First-principles data

compound & system & theory & remark & result \\
\hline
stack of 5 WS$_{2}$ monolayers arranged as AbA BcB AbA CaC AbA & sites labeled bottom to top, uppercase for anions and lowercase for cations & rev-vdW-DF2 with spin-orbit coupling & not checked against measurements & mean electrostatic potential at layer 2's atoms minus layer 1's (from the bottom) -50.7 mV; mean electrostatic potential at layer 3's atoms minus layer 2's (from the bottom) 59.8 mV; mean electrostatic potential at layer 4's atoms minus layer 3's (from the bottom) 60.1 mV; mean electrostatic potential at layer 5's atoms minus layer 4's (from the bottom) -68.0 mV \\
AbA-BcB-AbA-CaC-AcA-stacked 5-layer WSe$_{2}$ & sites labeled bottom to top, uppercase for anions and lowercase for cations & rev-vdW-DF2 & not checked against measurements & mean electrostatic potential at layer 2's atoms minus layer 1's (from the bottom) -40.7 mV; mean electrostatic potential at layer 3's atoms minus layer 2's (from the bottom) 51.5 mV; mean electrostatic potential at layer 4's atoms minus layer 3's (from the bottom) 52.4 mV; mean electrostatic potential at layer 5's atoms minus layer 4's (from the bottom) -9.2 mV \\
4-layer stack of BN in Ab Bc Ca Bc stacking & sites labeled bottom to top, uppercase for anions and lowercase for cations & LDA & not checked against measurements & mean electrostatic potential at layer 2's atoms minus layer 1's (from the bottom) 163.4 mV; mean electrostatic potential at layer 3's atoms minus layer 2's (from the bottom) 141.4 mV; mean electrostatic potential at layer 4's atoms minus layer 3's (from the bottom) -157.3 mV \\
5-layer stack of MoS2 in AbA CaC BcB CaC AcA stacking & sites labeled bottom to top, uppercase for anions and lowercase for cations & LDA & not checked against measurements & mean electrostatic potential at layer 2's atoms minus layer 1's (from the bottom) 96.0 mV; mean electrostatic potential at layer 3's atoms minus layer 2's (from the bottom) 81.2 mV; mean electrostatic potential at layer 4's atoms minus layer 3's (from the bottom) -81.5 mV; mean electrostatic potential at layer 5's atoms minus layer 4's (from the bottom) -15.3 mV \\